{"formula": "the gas-phase dissociative electron attachment e⁻ + Sn(OtBu) → Sn⁻ + OtBu", "xc": "ωB97M-V//ωB97X-D3(BJ)", "remark": "not checked against measurements", "thermodynamic threshold energy at 0 K [eV]": 2.10}